DFT results

Crystal, Case, Theory, Remark, Quadrupole interaction constant C_Q of the ⁷¹Ga nucleus [MHz]
InGaZnO4 in a low-density amorphous state at 5.53 g/cm³, "Ga atom (bonded to 4 O at 1.84 to 1.87 Å), defect-free, quenched sample 2", LAK on r2SCAN geometries, such values missed their lab check; a learned potential made the glass, -10.1
amorphous form of Ga2O3, "Ga atom (bonded to 4 O; 3.79 Å from the defect) at interstitial H (charge +1; as a hydroxyl; nearest metals Ga at 2.5 Å, Ga at 2.6 Å, Ga at 2.6 Å, Ga at 3.2 Å and Ga at 3.3 Å)", HSE06 on r2SCAN geometries, such values missed their lab check; a learned potential made the glass, 14.5
"In-Ga-Zn oxide (amorphous, 1:3:2 metal atomic ratio)", "Ga atom (bonded to 4 O at 1.84 to 1.86 Å), defect-free, quenched sample 4", HSE06 on r2SCAN geometries, such values missed their lab check; a learned potential made the glass, 7.4